First-principles data

## a-SiO2 with OH coverage of 4.1 nm⁻², surface O atom (bonded to Si, and to Si of the adsorbate; accepting an H bond from O; 1.1 Å below the adsorbate-free surface's top heavy atom) beside reacted SiCl2 (inserted into a surface Si-O bond), coverage 0.69 per nm²
r²SCAN+rVV10 results
remark: one small patch, and a learned potential made the glass; the surface is metastable, as it has a lower form; other products may be lower
length of the O–Si bond: 1.63 Å
length of the O-Si bond to the adsorbed species: 1.64 Å
H···A hydrogen-bond length (accepted from O): 2.08 Å

## the Σ5 (001) twist grain boundary in rock-salt TiN
PBEsol + Landauer transport results
remark: the same calculation in r2SCAN missed its lab check on pure metals' clean boundaries
RA product: 1.22 fΩ m²
electron reflection coefficient R (mean): 57.7 %
Landauer G/A: 0.4739 ×10¹⁵ S/m²

## PtSe2 monolayer on a polar CuInP2Se6 monolayer, √3×√3 on 1×1 cells, rotated by 30°, the polar layer strained to fit, the polar layer's dipole towards PtSe2, which lies on its side with the Cu
optB86b-vdW results
remark: not checked against measurements
valence band maximum of PtSe2 relative to that of the polar layer: 0.001 eV
PtSe2 VBM vs. vacuum below the polar layer: -5.835 eV
conduction band discontinuity, E_c(PtSe2) − E_c(polar layer): 0.190 eV
energy of the PtSe2 conduction band bottom minus the vacuum energy under the polar layer: -4.566 eV

## 2H-MoS2 [P63/mmc], interstitial Co
HSE06 results
nearest-neighbour Co–S distance, charge state +1: 2.15 Å
nearest-neighbour Co–S distance, charge state 0: 2.13 Å
nearest-neighbour Co–S distance, charge state -1: 2.09 Å

## interstitial Ru atom in sp²-bonded a-BN, charge +1, Fermi level at mid-gap, mean over cells' lowest sites
PBEsol on r²SCAN geometries results
remark: not checked against measurements; the glass is a bond-switching model; the glass settled further in some cells
solution energy referenced to bulk Ru: 2.69 eV
solution energy relative to a free Ru atom: -5.08 eV

## diamond cubic Si [Fd-3m], interstitial Pt, charge +1, spin 1/2, about C2h symmetry, nucleus: Si with 4 Si at 2.32 to 2.36 Å, 2.32 Å from the atom with the most spin, mean of 2 alike
r²SCAN on HSE06 geometries results
remark: probably depends on the cell's size; the isotropic part lacks core polarization
Fermi-contact hyperfine coupling a for silicon-29: 2.37 MHz
²⁹Si dipolar hyperfine coupling T (A∥ = a_iso + 2T): -0.76 MHz

## TiBr4 adsorbed on bare Ge(100), with buckled dimers (p(2×2)), coverage 0.78 per nm², intact
r²SCAN+rVV10 results
minimum Br-Ge distance between adsorbate Br and surface Ge: 2.62 Å
minimum Ti-Ge distance between adsorbate Ti and surface Ge: 2.58 Å
largest Br-Ti bond length change upon adsorption: 0.344 Å

## clean Ru(10-10) surface, reaction HfCl4 → HfCl3* + Cl*, 0.92 nm² cell
rev-vdW-DF2//r²SCAN+rVV10 results
remark: r2SCAN+rVV10 missed its lab check on barriers; its electronic state is in doubt; r2SCAN+rVV10's magnetism here may be an artefact
activation energy E_a referenced to the adsorbed state: 0.24 eV
TS energy relative to separated reactants: -3.70 eV

## C54 TiSi2 [Fddd], Vac_Ti–Pt_Ti center, in the lowest form on its migration path
RPBE results
remark: a rival form or path lies close; not checked against measurements
minimum principal component of the elastic dipole tensor (positive = expansive): -8.8 eV
median of the three elastic dipole tensor eigenvalues (positive when the crystal tends to expand): -5.3 eV
largest principal value of the elastic dipole tensor (positive for lattice expansion): -0.2 eV

## amorphous indium-zinc oxide (2:1 In:Zn), In atom (neighbours O at 2.06, 2.11, 2.12, 2.15 and 2.20 Å; nearest metal In at 3.13 Å; 2.78 Å from the defect) at interstitial H (charge 0; as H on metal; nearest metals Zn at 1.7 Å, Zn at 2.4 Å, In at 2.8 Å, In at 3.1 Å and Zn at 3.2 Å)
r²SCAN results
remark: a learned potential made the glass; the structure isn't a minimum in HSE06; this form is never the stable one in HSE06
atomic s spin population ρ_s in the PAW sphere: -0.002 electrons
p spin population ρ_p inside the atom's PAW sphere: -0.002 electrons
atomic d spin population ρ_d within the PAW radius: 0.000 electrons

## an extra Rh atom in amorphous Ta36Si14N50, relaxed from the largest voids, mean over sites
PBEsol on r²SCAN geometries results
remark: the same calculation in r2SCAN missed its lab check; a learned potential made the glass; the glass settled further at some sites; single hops understate the barrier to diffusion
min E_m (single hop): 1.30 eV
solution energy at the saddle point of the lowest-barrier hop, relative to bulk Rh: 1.01 eV

## amorphous multicomponent oxide with In, Ga and Zn cations in a mole ratio of 1:3:2, O atom (bonded to 1 In, 1 Ga and 1 Zn; 3.19 Å from the defect) at an O vacancy holding one H (charge +1; as H on metal; the missing O was bonded to 2 In, 1 Ga and 1 Zn; nearest metals In at 2.1 Å, In at 2.2 Å, Ga at 2.2 Å, Zn at 2.6 Å and Zn at 3.6 Å)
r²SCAN results
remark: such values missed their lab check; a learned potential made the glass
oxygen-17 quadrupolar coupling C_Q: 4.81 MHz
quadrupolar asymmetry parameter η_Q: 0.76

## amorphous InGaZnO4 cooled from the melt at 270 K/ps, O atom (bonded to 2 Ga; to 1 In and 2 Ga without the defect; 3.45 Å from the defect) at an O vacancy (charge +2; the missing O was bonded to 1 In and 2 Zn; nearest metals Zn at 2.6 Å, Zn at 2.7 Å, In at 3.1 Å, Zn at 3.5 Å and Ga at 3.6 Å)
LAK on r²SCAN geometries results
remark: such values missed their lab check; a learned potential made the glass; includes a lasting rearrangement of the glass
oxygen-17 quadrupolar coupling C_Q: 3.82 MHz

## amorphous multicomponent oxide with In, Ga and Zn cations in a mole ratio of 2:3:1, In atom (bonded to 5 O and 1 H; to 6 O without the defect; 2.03 Å from the defect) at an O vacancy holding one H (charge +1; as H on metal; the missing O was bonded to 1 In and 2 Ga; nearest metals Ga at 1.7 Å, In at 2.0 Å, Ga at 2.8 Å, Ga at 2.9 Å and Ga at 3.3 Å)
LAK on r²SCAN geometries results
remark: such values missed their lab check, which had only other elements; a learned potential made the glass
nuclear quadrupole interaction constant C_Q(¹¹⁵In): 299 MHz

## ferroelectric orthorhombic HfO2, Mg_Hf, with the pure elements as reservoirs
rev-vdW-DF2 with HSE06 band edges results
remark: not checked against measurements
defect formation energy E^f for a mid-gap Fermi level: 3.48 eV
energetically most favorable charge state, Fermi level halfway between VBM and CBM: -2 e

## monoclinic ZrO2, Cu_Zr, charge -2, spin 1/2, about C1 symmetry
PBEsol on HSE06 geometries results
spin population summed over all Cu atoms: 0.59 electrons
spin population summed over all O atoms: 0.38 electrons
spin population summed over all Zr atoms: 0.03 electrons

## alpha-GaN, vanadium-on-Ga substitution
r²SCAN with HSE06 band edges results
remark: less sure for a partly filled d or f shell; the host's gap may be too narrow; this method missed its lab check
double donor level (2+/1+) above E_v: 1.38 eV
double donor level (2+/1+) below E_c: 1.83 eV
donor level (1+/0) above E_v: 1.99 eV
donor ionization energy (1+/0): 1.22 eV

## electron-induced heterolytic cleavage GeH2FCl → GeHFCl⁺ + H⁻ in the gas phase
PBE0-D3(BJ)//ωB97X-D3(BJ) results
remark: not checked against measurements
thermochemical onset at 0 K: 11.30 eV

## free-standing (101) slab of tetragonal (P42/nmc) Hf0.5Zr0.5O2 with 5 cation layers, indexed on a 3.6 × 3.6 × 5.2 Å cell, Hf and Zr in alternate planes, with 1 HF taken up on each face per 45 Å² cell
r²SCAN+rVV10 results
remark: not checked against measurements; sensitive to the arrangement of H
average bond length of OH bonded to 2 cations on the surface with the higher vacuum level: 2.22 Å
average Bader charge of OH bridging 2 cations on the termination with the higher vacuum level: -0.69 e

## Si-terminated TaSi2(10-12) surface with one Si atom at 0.4 Å depth replaced by In
rev-vdW-DF2 results
z(In) − z(top atoms of clean surface): 0.20 Å
In displacement from the ideal lattice site: 0.57 Å
shortest d(In–Si): 2.89 Å
shortest d(In–Ta): 2.98 Å
Bader effective charge of In: 0.06 e
maximum host-atom displacement: 0.08 Å

## gaseous OsOCl3, name: trichlorooxoosmium
ωB97X-D3(BJ) results
least positive Hirshfeld spin population of any chlorine atom: 0.05
maximum Hirshfeld spin population on a single Cl atom: 0.08

## gas-phase reaction cyclo[C(CH2CH3)(SiH3)CHCHCHCH] → cyclo[CH(CH2CH3)CHCHCHCH] + SiH2
transition-state theory on PBE0-D3(BJ) with Lindemann falloff results
remark: the same calculation in ωB97M-V missed its lab check on main-group rates
log10 of the rate constant in s⁻¹ at 300 °C in 100 Pa of N2: -10.5

## amorphous multicomponent oxide with In, Ga and Zn cations in a mole ratio of 1:1:4, O atom (neighbours Zn at 1.94 Å (which has 5 O), Zn at 2.02 Å (4 O), In at 2.08 Å (5 O), Zn at 2.19 Å (4 O); 2.21 Å from the defect) at an O vacancy holding one H (charge -1; as H on metal; the missing O was bonded to 1 In and 3 Zn; nearest metals Ga at 1.5 Å, In at 1.8 Å, Zn at 2.5 Å, Zn at 2.6 Å and Zn at 3.3 Å)
HSE06 ΔSCF on r²SCAN geometries results
remark: not checked against measurements; a learned potential made the glass; metals trap two of the electrons, and in HSE06 such forms are almost never as stable as charge +1; without the cell's charged background, about 0.2 eV higher per unit of positive charge
O 1s BE shift vs. mean O BE of the defect-free film: -1.47 eV

## gas-phase dissociative electron attachment e⁻ + SiCl2(OSiMe3) → SiCl2⁻ + OSiMe3
PBE0-D3(BJ)//ωB97X-D3(BJ) results
remark: not checked against measurements
thermochemical onset at 0 K: 2.60 eV